Task: estimate the PBEsol result for Bi2ThLi2 (P-3m1).
Answer: formation energy per atom -0.6 eV per atom

Q: What does r2SCAN+SOC give for Al2Li2SiS6 (Cc)?
A: The formation energy per atom is -1.3 eV per atom.

Task: estimate the PET-OMat-S (machine-learned potential) result for Al2Pt2TaGe (I4/mmm).
Answer: formation energy per atom -0.5 eV per atom

Q: What does SG4 give for Mo2WSi2C5 (R3m) (remark: doubtful: it includes the strain energy of another functional's geometry)?
A: The formation energy per atom is 0.3 eV per atom.

Q: What does GAM give for Cd3STe2 (P3m1)?
A: The formation energy per atom is -0.4 eV per atom.

Q: What does r²SCAN give for CaRb2F2I2 (I4/mmm)?
A: The formation energy per atom is -2.7 eV per atom.

Q: What does r²SCAN give for RbSbSeTe (R3m)?
A: The formation energy per atom is -0.7 eV per atom.

Task: estimate the LDA result for C20H12Br2N4O4 (Cc) (remark: doubtful: it includes the strain energy of another functional's geometry).
Answer: formation energy per atom -0.2 eV per atom

Q: What does AM05 give for BeCd4S5 (I-4m2) (remark: doubtful: it includes the strain energy of another functional's geometry)?
A: The formation energy per atom is -0.6 eV per atom.

Q: What does r2SCAN+D3(BJ) give for ZrSn3S6Te2 (P3m1)?
A: The formation energy per atom is -0.7 eV per atom.

Task: estimate the PET-MAD-S 1.6 (machine-learned potential) result for GaMo4GeC2 (P-6m2).
Answer: formation energy per atom -0.1 eV per atom

Q: What does HSE06 give for InMnNb2 (P4/mmm) (remark: doubtful: it includes the strain energy of another functional's geometry)?
A: The formation energy per atom is 0.3 eV per atom.

Q: What does r²SCAN give for ZnCaBaS3 (Cmcm)?
A: The formation energy per atom is -1.9 eV per atom.

Task: estimate the HSE06 result for Fe2Si8As3P5 (P1) (P1 order with 53% unlike pairs).
Answer: formation energy per atom -0.2 eV per atom

Q: What does WC give for Cu2TiIn3O6 (C2/m) (remark: doubtful: it includes the strain energy of another functional's geometry)?
A: The formation energy per atom is -1.3 eV per atom.

Task: estimate the r2SCAN+rVV10 result for Al2NiRu4Ta (R-3m).
Answer: formation energy per atom -0.5 eV per atom

Q: What does r2SCAN+D3(BJ) give for Mo3S4Se2 (P3m1)?
A: The formation energy per atom is -0.9 eV per atom.

Q: What does r²SCAN give for Al4FeMn3 (P4/mmm) (remark: doubtful: it includes the strain energy of another functional's geometry)?
A: The formation energy per atom is -0.2 eV per atom.

Task: estimate the r²SCAN result for AgKO2 (C2/c).
Answer: formation energy per atom -0.8 eV per atom

Q: What does vdW-DF2 give for Pd2Ag2Ba2Sb3 (I-4m2)?
A: The formation energy per atom is -0.6 eV per atom.

Q: What does HSE06 give for InTi2 (Cmcm)?
A: The formation energy per atom is -0.2 eV per atom.

Task: estimate the MACE-MPA-0 (machine-learned potential) result for TaFe4Cd (F-43m).
Answer: formation energy per atom 0.0 eV per atom

Q: What does PET-MAD-S 1.6+D3(BJ) (machine-learned potential) give for CClN (P4/nmm)?
A: The formation energy per atom is 0.3 eV per atom.

Q: What does r²SCAN give for AlGa3AsSb3 (P3m1)?
A: The formation energy per atom is -0.3 eV per atom.

Q: What does LAK give for Sc3Pd2Al4 (P-6) (remark: doubtful: it includes the strain energy of another functional's geometry)?
A: The formation energy per atom is -0.7 eV per atom.

Q: What does MS1 give for C12H4I4Se2S4 (P-1) (remark: doubtful: it includes the strain energy of another functional's geometry)?
A: The formation energy per atom is 0.3 eV per atom.

Q: What does PBEsol give for In3AlS4 (C2/m) (Cm order with 50% unlike pairs)?
A: The formation energy per atom is -0.6 eV per atom.

Q: What does r²SCAN give for Gd2HgPtAl8Ge4 (C2/m)?
A: The formation energy per atom is -0.5 eV per atom.

Q: What does PET-OMAD-S (machine-learned potential) give for Al5Rh4Nb (P4/mmm)?
A: The formation energy per atom is -0.9 eV per atom.

Q: What does AM05 give for Rh2FeHf3 (P4/mmm) (remark: doubtful: it includes the strain energy of another functional's geometry)?
A: The formation energy per atom is -0.7 eV per atom.

Q: What does PBEsol give for CdMgCs2P2 (P-4m2)?
A: The formation energy per atom is -0.5 eV per atom.

Task: estimate the r²SCAN result for Ge4SeTe3 (Pm) (remark: doubtful: it includes the strain energy of another functional's geometry).
Answer: formation energy per atom -0.1 eV per atom